DFT results

formula & symmetry & system & functional & remark & result \\
\hline
PbScPCl2 & No. 187 & - & r2SCAN+rVV10 & - & theoretical density 3.371 g/cm³; average nearest-neighbor distance 2.751 Å; cell length a 4.226 Å; lattice constant c 11.27 Å; average distance from the Cl site to its 3 nearest neighbors 2.958 Å \\
FeSbAs & Pmn21 & +1% biaxial strain in the (001) plane, other dimensions held & PET-OMAD-S (machine-learned potential) & without LO-TO splitting & highest phonon wavenumber at q = 0 (without LO–TO splitting) 298 1/cm \\